First-principles data

optB88-vdW//rev-vdW-DF2 run on reaction Al(dmap)* → Al* + dmap* on Al-terminated θ-CuAl2(001), dmap: 1-dimethylamino-2-propoxide (remark: this method puts whole depositions too far uphill) finished: reaction energy (each species adsorbed separately) = -0.24 eV
HSE06 ΔSCF on r²SCAN+rVV10 geometries run on hydroxylated α-Al2O3(0001), with 15.3 bridging OH per nm², O atom (in C3H7AlO; bonded to C and Al) of the adsorbed product of the step O-H* + O-AlMe(OiPr)* → (O)2Al(OiPr)* + CH4 (earlier: AlMe2(OiPr) monomer binds at O-H and loses Me as CH4), coverage 0.73 per nm² (remark: not checked against measurements; the product may have lower forms) finished: core-level O 1s binding-energy shift (relative to O bonded to C and Al in gaseous AlMe2(OiPr)) = -1.39 eV
r²SCAN-D4//ωB97X-D3(BJ) run on the gas-phase ligand exchange RhCl(CO)2 + AlH3 → RhH(CO)2 + AlH2Cl (remark: not checked against measurements) finished: transition-state enthalpy at 298 K (relative to the separated reactants, singlet path, step 2 of 2) = -206.6 kJ/mol
ωB97M-V//ωB97X-D3(BJ) run on gas-phase dissociation MoCpCl⁺ → MoCl + Cp⁺ (remark: not checked against measurements) finished: dissociation energy at 0 K = 5.51 eV
scalar-relativistic CCSD(T) run on pair of neutral N and Ga atoms in vacuum, lowest electronic state found, relative to the separated-atom limit (remark: not checked against measurements) finished: interaction energy (0.4 Å apart) = 861.3 eV, interaction energy (0.45 Å apart) = 603.3 eV, interaction energy (0.5 Å apart) = 431.0 eV, interaction energy (0.6 Å apart) = 233.7 eV, interaction energy (0.7 Å apart) = 135.3 eV, interaction energy (0.8 Å apart) = 81.55 eV
r²SCAN-D4//ωB97X-D3(BJ) run on gas-phase dissociation ZnEt(vinyl) → ZnEt + C2H3 (remark: not checked against measurements) finished: bond dissociation energy at 0 K = 3.16 eV
r²SCAN+rVV10 run on Ti-doped polar orthorhombic ZrO₂ (Pca2₁) with Ti on 18.8% of cation sites, no applied stress, random alloy modelled by one Zr₂₆Ti₆O₆₄ SQS, single-domain, axis convention: 1 the longest axis, 3 parallel to P on the fluorite-referenced branch (remark: not checked against measurements; uncertain, as one strain is very soft; functionals disagree widely) finished: piezoelectric constant d33 = -10.5 pm/V
r²SCAN+rVV10 with PBEsol's Born charges and ε∞ run on rutile TiO₂ with 1 Ti replaced by Sn in a supercell of 8 formula units, (001) film at +2% biaxial strain, space group P1, the ideal rutile cell's axes a ≤ b, single domain at 0 K and fixed strain (remark: this method missed its lab check; functionals disagree on whether it's polar; the cell is polar, so this may be a frozen ferroelectric's response; undoped rutile TiO2 comes out much too soft) finished: permittivity between fields of ±1 MV/cm (normal to the film) = 163, polarization induced by 1 MV/cm (normal to the film, in the stiffer sense) = 13.43 μC/cm², energy density stored at 1 MV/cm (normal to the film, in the stiffer sense) = 6.36 J/cm³
transition-state theory on r²SCAN+rVV10 run on amorphous SiO2 with 4.1 OH per nm², reaction [C4H9O3P]H* + MoO2Cl2 → [C4H9O3P]MoO2Cl* + HCl at a full inhibitor layer of butylphosphonic acid (bound by BuPO3H2 + OH* → PC4H10O3* + H2O; 3.4 per nm²), 1.45 nm² cell, gas at 10 Pa (remark: not checked against measurements; one patch of a glass that a learned potential made; the slab has a lower form; with estimated vibrations) finished: Arrhenius activation energy of the reaction from the adsorbed state (400 °C) = 0.46 eV, log10 of the prefactor of the reaction from the adsorbed state in s⁻¹ (400 °C) = 13.2, log10 of the rate constant of the reaction from the adsorbed state in s⁻¹ (400 °C) = 9.8, log10 of the reaction probability per collision (400 °C) = -1.6
HSE06-D3//r²SCAN+rVV10 run on InMe3 adsorbed on AlN(0001), with NH2 on three in four of the top Al atoms and NH3 on the rest, not dissociated, surface concentration 1.00E14 cm-2 (remark: not checked against measurements; the slab has an unscreened polarization field) finished: adsorption energy (negative if bound) = -0.92 eV
PBE0-D3(BJ)//ωB97X-D3(BJ) run on gas-phase dissociation RuCp(SiH3)(CO) → RuCp(CO) + SiH3 (remark: not checked against measurements) finished: bond dissociation energy at 0 K = 3.40 eV
LAK on r²SCAN geometries run on amorphous gallium zinc oxide with an atomic Ga:Zn ratio of 5:1, Ga atom (bonded to 5 O at 1.82 to 2.17 Å), quenched, defect-free, sample ID 1 (remark: such values missed their lab check; a learned potential made the glass) finished: quadrupole coupling C_Q of ⁷¹Ga = -17.6 MHz